Computed values

gaseous LaCl2(NCO), name: dichloro(isocyanato)lanthanum; B2GP-PLYP-D3(BJ)//ωB97X-D3(BJ) (remark: not checked against measurements); vertical ionization energy 10.73 eV; adiabatic ionization energy 9.97 eV; vertical electron affinity 1.43 eV; adiabatic electron affinity 1.52 eV; anion vertical detachment energy 1.69 eV
gaseous Hdmpd, name: 2,4-dimethyl-1,3-pentadiene; r2SCAN-D4//ωB97X-D3(BJ) (remark: this method's mean absolute error is over its lab check's limit); vertical ionization energy 8.07 eV
gaseous AlH2Ph, name: dihydrido(phenyl)aluminium; ωB97M-V//ωB97X-D3(BJ) (remark: not checked against measurements); vertical ionization energy 9.23 eV; adiabatic ionization energy 8.92 eV; vertical electron affinity 0.13 eV; adiabatic electron affinity 0.32 eV; anion vertical detachment energy 0.93 eV
gaseous CrO2Cl(NH2), name: amidochlorodioxochromium; CCSD(T)//ωB97X-D3(BJ) (remark: not checked against measurements; spin-contaminated); vertical ionization energy 11.07 eV; adiabatic ionization energy 10.64 eV